Q: What does AMSET (r2SCAN's bands fitted to HSE06's, with spin-orbit coupling) give for MoSeS (molybdenum sulfoselenide) (P63mc, hexagonal) (temperature: 300, bands: hse06, carriers: holes, doping: 19)?
A: The polar optical phonon scattering rate of holes in the pure crystal at 300 K is 1.8 per ps and the thermoelectric power from AMSET for 10¹⁹ holes/cm³ at 300 K is 300 μV/K.